Al₄Ni₅CoTa₂ (space group I4/mmm, tetragonal); DFT-PBEsol; longitudinal speed of sound in a polycrystal 5.699 km/s; transverse speed of sound in a polycrystal 2.917 km/s; elastic Debye temperature 421.2 K
Cr5Al (space group Cmmm), Si substituting for Al, 1 in 4; hybrid DFT (HSE06) (remark: doubtful: the moment doesn't fit the electron count, so bands are partly filled on this k-mesh); net spin moment of the cell 12.25 μB; largest spin moment on one atom 3.206 μB
SnGe₂Si₄ (space group C2, monoclinic), Al-for-Si substitution (Al_Si) (site 2 of 8), 1 in 16; r2SCAN+rVV10; substitution energy 0.3 eV
In₃TiZr₄ (space group I4/mmm, tetragonal); PET-OMAD-S (machine-learned potential); shear modulus (Hill average) 44.53 GPa; Young's modulus (Hill average) 115.7 GPa; elastic constant C11 124.7 GPa; elastic constant C12 83.21 GPa; elastic constant C13 76.12 GPa; elastic constant C33 141.4 GPa